Computed values

formula & space group & system & expt. & method & remark & result \\
\hline
Mn2CoPd & P4/mmm & (110) surface, 4.1 Å film & - & vdW-DF2 & - & work function 4.61 eV \\
orthorhombic InGa2AlSb4 & Pmm2 & neutral In-on-Ga antisite defect (InGa) (site 2 of 2), vs. pure elements, 32 atoms/cell & - & PBEsol & - & energy of formation 0.13 eV \\
trigonal lithium aluminum disulfide (11-20) & P3m1 & t_film = 7.5 Å & - & PBEsol+D3 & - & E_vac − E_CBM 3.39 eV \\
zincblende indium(III) antimonide (110) & F-43m & t_film = 11.5 Å & - & MS2 & doubtful: it includes the strain energy of another functional's geometry & E_surf 0.46 J m⁻² \\
rhombohedral PbCdTe2 & R3m & nanosheet, N = 2 layers & - & LDA & - & calculated minimum direct band gap 0.859 eV \\
tetragonal ScTiN2 & P4/mmm & Pb substituting for Sc (PbSc), substituted fraction x = 1/8 & - & PBEsol & - & density of electronic states g(E) within roughly 0.4 eV on either side of the Fermi level 0.322 states/eV per atom \\
Hf3ZrN4Cl4 & Cm & sheet, 2 layers & - & optB88-vdW & - & electron effective mass 0.62 mₑ \\
NiAs-type titanium(II) sulfide (10-10) & - & t_film = 5.6 Å & - & PBE & - & density of electronic states g(E) within roughly 0.2 eV on either side of the Fermi level 0.622 states/eV per atom \\
zincblende SiGe (110) & F-43m & 3.9 Å film with H-terminated surfaces & - & PW91 & - & ionisation energy 5.05 eV \\
orthorhombic Rh3Te2 & Cmcm & Br substituting for Te (BrTe) (7-fold site), 25% Br doping & - & LAK & - & density of electronic states g(E) within roughly 0.4 eV on either side of the Fermi level 0.634 states/eV per atom \\
monoclinic Hf6CN5 & C2/m & - & - & PBEsol & - & average volume per atom 11.5 A^3/atom \\
alpha-cristobalite-like carbon dioxide & - & neutral Li in an interstitial position (Li_i), 24-atom supercell, O-rich conditions & - & LDA & doubtful: it includes the strain energy of another functional's geometry & energy of formation 0.99 eV \\
orthorhombic GeSc2Se3S & Imm2 & - & - & PBE & - & D_calc 4.418 g/cm^3; nearest-neighbor distance averaged over all atoms 2.645 Å; cell parameter a 5.434 Å; b lattice parameter 5.454 Å; length of lattice vector c 10.95 Å; mean separation ⟨d⟩ between selenium and its 4 closest neighbors 2.727 Å \\
trigonal WSSe & P3m1 & nanosheet, N = 2 layers & - & PBE+D3(BJ) & doubtful & ionisation energy 5.65 eV \\
zincblende hafnium monocarbide (110) & - & t_film = 7.1 Å & HfC (phase not stated): mean surface energy 1.825 J/m² (1773 K, multiphase equilibrium) & r2SCAN & doubtful: it includes the strain energy of another functional's geometry & E_surf 2.17 J m⁻² \\
orthorhombic ZrTiSi4 (010) & Amm2 & t_film = 5.4 Å & - & PBEsol & - & work function 4.18 eV \\